Computed values

compound & space group & functional & formation energy [eV atom⁻¹] \\
\hline
K$_3$SbTe$_3$ & P2$_1$3 & r²SCAN+rVV10 & -0.93 \\
TiU$_3$Tl$_2$O$_{12}$ & R$\bar{3}$m & r2SCAN meta-GGA & -2.85 \\
NiCa$_2$Sr & C2/m & r2SCAN meta-GGA & -0.01 \\
CuPdIrMg$_3$Y$_3$ & P$\bar{6}$ & r2SCAN meta-GGA & -0.55 \\